Calculated properties

Calculations on triclinic Sc<sub>3</sub>In<sub>3</sub>Sn<sub>2</sub>GeAl<sub>3</sub> (P-1) with r²SCAN yield a formation energy of -0.3 eV atom⁻¹. With r²SCAN, we obtain for orthorhombic intermetallic Mg<sub>4</sub>NiRh (Cmmm) (-3% biaxial strain in the (010) plane) an average volume per atom of 16 Å³/atom. With HSE06, we obtain for monoclinic Ga<sub>2</sub>In<sub>2</sub>AsSb<sub>2</sub>P (Pm) a computed band gap E<sub>g</sub> of 0.2 eV. With HISS, we obtain for rhombohedral In<sub>3</sub>AlAs<sub>4</sub> (indium aluminum arsenide) (R3m) an average volume per atom of 27 Å³/atom. Calculations on tetragonal intermetallic MnRh<sub>2</sub>Al<sub>3</sub> (P4/mmm) with r²SCAN yield an a of 2.926 angstrom, a c-axis lattice parameter of 9.371 angstrom, a calculated density of 7.074 g/cm³, a mean nearest-neighbour (NN) spacing of 2.582 angstrom and an average bond length from Mn to its 8 closest atoms of 2.632 angstrom. With r²SCAN, we obtain for tetragonal Si<sub>5</sub>C<sub>3</sub>Ge<sub>2</sub> (I-4m2) an average DOS within approximately ±0.2 eV of the Fermi level of 0.149 states/eV per atom. With r²SCAN+rVV10, we obtain for tetragonal intermetallic InRu<sub>2</sub>Al<sub>3</sub> (P4/mmm) a computed band gap E<sub>g</sub> of 0.0 eV. With PET-OMat-S (machine-learned potential), we obtain for tetragonal Zr<sub>2</sub>NiAs<sub>4</sub> (zirconium nickel arsenide) (P-4m2) (remark: without LO-TO splitting) a maximum zone-center phonon frequency (no LO-TO splitting) of 286 cm-1. With GGA-PBEsol, we obtain for monoclinic MgSbSeSI (C2/m) a transverse sound velocity v<sub>t</sub> of the polycrystalline aggregate of 2.185 km s⁻¹ and a Θ<sub>D</sub> (elastic) of 245.4 K. With PET-OMAD-S+D3(BJ) (machine-learned potential), we obtain for monoclinic BaSr<sub>2</sub>CaSe<sub>4</sub> (barium strontium calcium selenide) (P2/m) (-3% uniaxial strain along [100], other dimensions held) (remark: without LO-TO splitting) a maximum zone-center phonon frequency (no LO-TO splitting) of 200 cm-1. With HSE06, we obtain for tetragonal AuCd<sub>2</sub>AlS<sub>4</sub> (gold cadmium aluminum sulfide) (I-42m) a formation energy of -0.7 eV atom⁻¹. With HSE06, we obtain for orthorhombic ZrSi<sub>2</sub>C<sub>3</sub> (Imm2) (-3.6% biaxial strain in the (100) plane) a computed minimum direct band gap of 0.844 eV, an energy relative to the unstrained structure of 49.19 meV/atom and an average in-plane stress (tensile positive) of -18.69 GPa. With M08-SO, we obtain for hexagonal YCsO<sub>2</sub> (yttrium cesium oxide) (P6<sub>3</sub>/mmc) a computed band gap E<sub>g</sub> of 4.9 eV. With r²SCAN+D3(BJ), we obtain for tetragonal GaSr<sub>2</sub>O<sub>3</sub>H (I4mm) a hole conductivity effective mass (directional harmonic mean) of 1.330 m_0. Calculations on trigonal Zr<sub>3</sub>S<sub>2</sub>Se<sub>4</sub> (P-3m1) (-1% biaxial strain in the (0001) plane) with r²SCAN+D3(BJ) yield an a of 3.711 angstrom, a c-axis lattice parameter of 18.27 angstrom, a calculated density of 4.982 g/cm³, a mean nearest-neighbour (NN) spacing of 2.639 angstrom, a smallest first-neighbour distance of sulfur of 2.572 angstrom and a distance from sulfur to the furthest atom in its first coordination sphere of 2.572 angstrom. With r²SCAN, we obtain for MgCN2 (P63/mmc) (+1.5% shear strain between [1-100] and [11-20]) a computed minimum direct band gap of 4.488 eV.